First-principles data

Compound, System, Theory, Remark, "Number of electrons donated to the metal gate by the defect, Bader partitioning", QTAIM atomic charge of Ta [e]
Ta on Hf's site in a stack of monoclinic HfO2(001) between TaC(001) electrodes, "3.3 Å from the electrode's outer plane at interface 1, in the monoclinic HfO2, at a site bonded to 1 C + 5 O, 7.5×10¹³ per cm²", HSE06, one site in one model; the defect moves or rebonds away from this site; includes another atom's leaving its site, 0.71, 2.69